Calculations on a neutral Te antisite on the S site (site 1 of 2) in a sheet of ordered In2SSe1.5Te0.5 (periodic cell with 20 atoms) with HLE16 (remark: doubtful) yield a VBM depth below vacuum of 7.23 eV.
Experimentally, undoped ZnS (β, F-43m) has a band gap of 3.54 eV (300 K). With r2SCAN0, we obtain for Sb substituting for Zn (site 2 of 5) in 15R-ZnS (R3m) (5% Sb) (remark: doubtful: the run may have ended in a false, metastable or unconverged electronic or spin state) a theoretical widest gap in the density of states around EF of 1.551 eV and a theoretical gap between the highest occupied and lowest unoccupied levels of 0.000 eV.
Calculations on BeGeP2 (Fdd2) with HSE yield a theoretical E_gap of 1.64 eV.
Calculations on ordered Mg0.5Cd0.125Hg0.125Zn0.25Se (Pm) with WC yield a theoretical E_gap of 0.96 eV.
Calculations on Ta5Ti3C8 (C222) with HSE yield an electronic density of states near the Fermi level (within about 0.4 eV) of 0.236 states/eV per atom.
With HSE, we obtain for substitutional B on the C site (site 1 of 4) in ordered Ge2.75Si0.25C (Pm) (1/8 substitution) (remark: doubtful: it includes the strain energy of another functional's geometry) an energy of substitution of -1.32 eV.
Experiment gives undoped Ga2O3 (α, corundum, R-3c) a band gap of 5.1 eV. Calculations on substitutional Sc on the Ga site in corundum-type gallia (1/16 substitution) with B1WC yield a theoretical widest gap in the density of states around EF of 4.478 eV and a theoretical gap between the highest occupied and lowest unoccupied levels of 4.478 eV.
Calculations on a neutral Co-on-Sb antisite (next to 2 Co) in RhCo3Sb12 (R-3) (32-atom cell) with r2SCAN+rVV10 yield a net spin magnetization integrated over the cell of 2 μ_B and a highest spin magnetic moment among all atomic sites of 2.086 μ_B.
With HSE06+D3, we obtain for a 2D slab of ZrSSe (P2/m) (1-layer) a theoretical minimum direct band gap of 1.456 eV.
Calculations on substitutional Ge on the Sb site (5-fold site) in Ca2Rh4InSb3 (C222) (1/9 substitution) with vdW-DF-cx yield an electronic density of states near the Fermi level (within about 0.4 eV) of 0.583 states/eV per atom.
With DD-r2SCANH, we obtain for RbLiSiF6 (P312) a theoretical widest gap in the density of states around EF of 13.83 eV and a theoretical gap between the highest occupied and lowest unoccupied levels of 13.83 eV.
With HSE12s, we obtain for a thin film exposing the (100) face of Co3Si (thickness of about 8 Å, with substitution of the outermost Co by Fe) a theoretical E_gap of 0.00 eV.